Calculated properties

crystal & symmetry & method & remark & net magnetization [μB per atom] \\
\hline
trigonal Fe1 Mo2 O8 Tl1 & P$\bar{3}$m1, trigonal & r2SCAN+U & the magnetic order is undecided & 0.0 \\
Cr2SbO6 & P42/mnm & r2SCAN+U & - & 0.6 \\
monoclinic C2 N2 O2 Zn1 & C2/m, monoclinic & r2SCAN+rVV10 & - & 0.0 \\
rhombohedral Bi3 Mn2 O14 Sb3 & R$\bar{3}$m, rhombohedral & r2SCAN+U & - & 0.0 \\
Er3Au & P42/n & r2SCAN & 4f moments left out; the magnetic order is undecided & 0.1 \\
hexagonal Ag1 P1 Sr1 & P6$_3$/mmc, hexagonal & PBEsol & - & 0.0 \\
orthorhombic B1 Mo1 Ti1 & Cmcm, orthorhombic & r2SCAN & - & 0.0 \\
U3Ni2P2 & C2/m & r2SCAN & - & 1.1 \\
rhombohedral N2 Sr1 Ti1 & R$\bar{3}$m, rhombohedral & r2SCAN & - & 0.0 \\
tetragonal Al2 Ni1 Re2 & I4/mmm, tetragonal & r2SCAN & - & 0.0 \\
Sr2LaGaS5 & Fmmm & r2SCAN & - & 0.0 \\
tetragonal Ag1 Br6 In1 Rb2 & I4/m, tetragonal & r2SCAN+rVV10 & - & 0.0 \\
rock-salt copper(I) bromide & - & rev-vdW-DF2 & - & 0.0 \\
rhombohedral BaBiO3 & R-3 & r2SCAN+rVV10 & - & 0.0 \\
trigonal Cd2 Cs1 Sc1 Te4 & P3m1, trigonal & r2SCAN & - & 0.0 \\
tetragonal O5 Rb4 Sr1 Tl4 & I4/mmm, tetragonal & r2SCAN+rVV10 & - & 0.0 \\
rhombohedral Ag1 Lu4 Na3 O8 & R$\bar{3}$m, rhombohedral & HSE06 & - & 0.0 \\
CsFe2O3Cl & R3m & PBE & - & 1.4 \\
monoclinic Al5 Co4 Lu3 & Pm, monoclinic & r2SCAN & - & 0.0 \\
orthorhombic Ni1 Sn1 Y6 Zn1 & Immm, orthorhombic & r2SCAN & - & 0.0 \\
monoclinic Li1 Mo3 N1 S5 & Cm, monoclinic & r2SCAN+rVV10 & - & 0.0 \\
cubic F6 K1 Pd2 Rb1 & Fm$\bar{3}$m, cubic & r2SCAN & - & 0.0 \\
CaCrO4 & I41/amd & HSE06 & - & 0.0 \\
orthorhombic Ca2 Ge1 Ir2 & Immm, orthorhombic & r2SCAN & - & 0.0 \\
Zr2Te3Cl4 & P1 & r2SCAN+rVV10 & - & 0.0 \\
rhombohedral potassium tetrafluoromanganate(III) & R$\bar{3}$, rhombohedral & r2SCAN & - & 0.7 \\
rhombohedral Au3 K2 Si2 & R$\bar{3}$m, rhombohedral & r2SCAN & - & 0.0 \\
orthorhombic K1 Nb1 O8 V2 & Cmcm, orthorhombic & r2SCAN+rVV10 & - & 0.0 \\
orthorhombic Cu3 Li1 O2 & Ibam, orthorhombic & r2SCAN & - & 0.0 \\
Sc2TiFe3Si3 & Ima2 & PBE & - & 0.0 \\
orthorhombic lithium metaphosphate & Aem2, orthorhombic & HSE06 & - & 0.0 \\
rhombohedral magnesium nitride & R$\bar{3}$c, rhombohedral & r2SCAN & - & 0.0 \\